First-principles data

According to r2SCAN on HSE06 geometries, Li on Al's site next to interstitial H in wurtzite AlN (P63mc) (charge 0, spin 1/2, about Cs symmetry, nucleus: Li with 1 H at 1.83 Å, 4 N at 1.88 to 2.26 Å and 3 Al at 2.50 to 2.62 Å, part of the defect, 2.1 Å from the atom with the most spin) has a ⁷Li Fermi contact coupling A_iso of -6.88 MHz, a ⁷Li dipolar hyperfine coupling T (A∥ = a_iso + 2T) of 3.87 MHz, a CQ(⁷Li) of 0.41 MHz and a Voronoi spin population of the atom of 0.033 electrons.

At the r2SCAN on HSE06 geometries level, a pair made of substitutional Cl on the O site and substitutional Li on the Ga site in monoclinic Ga₂O₃ (charge 0, spin 1/2, on the Ga site with 4 O at a mean 1.84 Å and the O site with 3 Ga at a mean 1.91 Å, about C1 symmetry, nucleus: Li with 3 O at 1.78 to 1.88 Å and 1 Cl at 2.27 Å, part of the defect, 1.88 Å from the atom with the most spin) shows a ⁷Li Fermi contact coupling A_iso of -3.52 MHz, a ⁷Li dipolar hyperfine coupling T (A∥ = a_iso + 2T) of 2.66 MHz and a Voronoi spin population of the atom of -0.005 electrons.

At the hybrid DFT (HSE06) level, a pair made of substitutional B on the Si site and an interstitial Li atom in α-quartz SiO₂ (charge +1, spin 1/2, about C1 symmetry, nucleus: Li with 4 O at 1.90 to 2.07 Å, part of the defect, 1.9 Å from the atom with the most spin) shows a ⁷Li Fermi contact coupling A_iso of -3.50 MHz, a ⁷Li dipolar hyperfine coupling T (A∥ = a_iso + 2T) of 3.24 MHz, a CQ(⁷Li) of 0.14 MHz, a Voronoi spin population of the atom of 0.000 electrons and a net p-electron spin within the atom's projector augmented-wave sphere of -0.001 electrons.

According to hybrid DFT (HSE06), Li on Zn's site next to Li on Zn's site in InGaZnO4 (P2/m) (Ga and Zn ordered in rows, charge -1, spin 1/2, about Cs symmetry, nucleus: Li with 4 O at 1.95 to 2.01 Å, part of the defect, 2.01 Å from the atom with the most spin, mean of 2 alike) has a ⁷Li Fermi contact coupling A_iso of -3.13 MHz, a ⁷Li dipolar hyperfine coupling T (A∥ = a_iso + 2T) of 2.71 MHz, a CQ(⁷Li) of -0.10 MHz, a Voronoi spin population of the atom of -0.005 electrons and a net p-electron spin within the atom's projector augmented-wave sphere of -0.001 electrons.